Simulation summary

| Compound | Space group | System | Method | Remark | Energy of formation [eV/atom] | measured |
|---|---|---|---|---|---|---|
| Y3Sn4 | Cmcm | - | r²SCAN | - | -0.75 | - |
| LaTi0.75Ga0.25O3 | Pnma | disordered solid solution | r2SCAN+U | - | -3.44 | - |
| orthorhombic gadolinium yttrium oxide (GdY7O12) | I212121 | - | r²SCAN | - | -3.85 | - |
| Ba0.65Ca0.35WO4 | C2/c | disordered solid solution | r²SCAN | - | -2.85 | - |
| orthorhombic gadolinium tungsten oxide (Gd2WO6) | P212121 | - | r²SCAN | - | -3.24 | Gd2WO6 (C2/c): formation enthalpy -2824 kJ/mol, or -3.252 eV/atom |
| Ge0.104Sn0.896Se | Pnma | random alloy | r2SCAN+rVV10 | - | -0.45 | - |
| cubic Dy6Mn23 intermetallic | Fm-3m | - | r²SCAN | - | -0.11 | - |
| Ga2S3 | R-3m | - | r2SCAN+rVV10 | - | -0.67 | Ga2S3 (Cc): formation enthalpy -516.3 kJ/mol, or -1.07 eV/atom (298 K) |
| Sr2TeAt2 | P-3m1 | - | r2SCAN+rVV10 | - | -1.82 | - |
| Cr0.5Mn0.5Au4 | I4/m | disordered solid solution | r²SCAN | - | -0.13 | - |
| orthorhombic calcium ruthenium trioxide | Pnma | - | r²SCAN | - | -2.08 | - |
| monoclinic BiSbBr6 | C2 | - | r2SCAN+rVV10 | - | -0.73 | - |
| Zn0.25Mn0.75Se | F-43m | disordered solid solution | r²SCAN | - | -0.91 | - |
| Ra(AsF6)2 | P1 | - | r2SCAN+rVV10 | - | -2.76 | - |
| BaSr2Zn2Si2 | R-3m | - | r2SCAN+rVV10 | - | -0.43 | - |
| BiZr2O2 | I4/mmm | - | r²SCAN | - | -2.37 | - |
| tetragonal lanthanum iron boride (LaFeB) | P4/nmm | - | r2SCAN+rVV10 | - | -0.22 | - |
| hexagonal Ba2RhZn intermetallic | P63/mmc | - | r2SCAN+rVV10 | - | -0.32 | - |
| Mn0.25Sc0.75IrSi | Pnma | disordered solid solution | r²SCAN | - | -1.09 | - |
| monoclinic potassium thallium mercury sulfide (KTlHgS2) | P2/c | - | r2SCAN+rVV10 | - | -0.61 | - |
| CuAl(S0.25Se0.75)2 | I-42d | disordered solid solution | r²SCAN | - | -0.80 | - |
| ScMg0.233Al0.767 | Pm-3m | disordered solid solution | r²SCAN | - | -0.39 | - |
| Ni0.938Cu0.062O | Fm-3m | disordered solid solution | r2SCAN+U | - | -1.19 | - |
| (Sb0.625In0.375)2S3 | Pnma | disordered solid solution | r2SCAN+rVV10 | The cell didn't keep the structure that is given, since its atoms moved up to 1.2 Å from their sites, so its values are those of a distorted form | -0.45 | - |